compound; symmetry; system; theory; remark; result
Rb3LuBr5Cl; P1; -; DFT-r2SCAN; -; "orientationally averaged electronic relative permittivity ε_r,∞ 2.592; direction-averaged n(0) 1.610"
TiAg5; P4/mmm; -; SCAN; doubtful: a missing or small moment may come from starting with too little spin, or none; DOS near E_F (about ±0.2 eV) 0.673 states/eV per atom
Cd3S2Se; P-4m2; -; RS-DDH; -; computed lowest direct bandgap 1.956 eV
HfNb2VC4; I4/mmm; -; PET-MAD-S 1.6 (machine-learned potential); -; cell volume per atom 11.0 Å3/atom
HfTaIn4; P4/mmm; +2% biaxial strain in (001), no Poisson relaxation; DFT-PBEsol; -; lowest ω_opt(Γ) (< 0 if imaginary) 60.85 cm⁻¹
chalcopyrite BeSnP2; -; -; PET-OMAD-S (machine-learned potential); -; bulk modulus B 76 GPa
MgZn4Se5; I-4m2; -; DFT-HSE06; -; cell volume per atom 23.8 Å3/atom
SbGaO2S; P4mm; -; vdW-DF2; -; "directionally averaged hole effective mass (harmonic mean) 0.880 m₀; C11 137.8 GPa; C12 92.29 GPa; C13 39.27 GPa; C33 121.9 GPa"